Calculations on MgS2 [Pa-3, No. 205] (partner: Ag(001)) with r2SCAN+rVV10 yield a r2SCAN+rVV10 work of adhesion Wad with Ag(001) of 0.73 J/m^2, a ratio of work of adhesion to work of cohesion for the interface with Ag(001) (DFT, r2SCAN+rVV10) of 0.29 and a γ_int with Ag(001) (r²SCAN+rVV10) of 1.16 J/m^2. Calculations on Li4TeO5 [P-1, No. 2] (partner: Ag(001)) with r2SCAN+rVV10 yield a r2SCAN+rVV10 work of adhesion Wad with Ag(001) of 0.60 J/m^2, a ratio of work of adhesion to work of cohesion for the interface with Ag(001) (DFT, r2SCAN+rVV10) of 0.23 and a γ_int with Ag(001) (r²SCAN+rVV10) of 1.56 J/m^2. Calculations on La2Y2O5(O2) [C2/m, No. 12] (partner: Ag(001)) with r2SCAN+rVV10 yield a r2SCAN+rVV10 work of adhesion Wad with Ag(001) of 0.77 J/m^2, a ratio of work of adhesion to work of cohesion for the interface with Ag(001) (DFT, r2SCAN+rVV10) of 0.30 and a γ_int with Ag(001) (r²SCAN+rVV10) of 1.52 J/m^2. With r2SCAN+rVV10, we obtain for Cu2Mg11S12 [P-3m1, No. 164] a r2SCAN+rVV10 work of adhesion Wad with Ag(001) of 0.84 J/m^2 and a ratio of work of adhesion to work of cohesion for the interface with Ag(001) (DFT, r2SCAN+rVV10) of 0.33. Calculations on PbTi3O7 [P2_1/m, No. 11] with r2SCAN+rVV10 yield a r2SCAN+rVV10 work of adhesion Wad with Ag(001) of 0.79 J/m^2, a γ_int with Ag(001) (r²SCAN+rVV10) of 1.45 J/m^2 and a ratio of work of adhesion to work of cohesion for the interface with Ag(001) (DFT, r2SCAN+rVV10) of 0.31.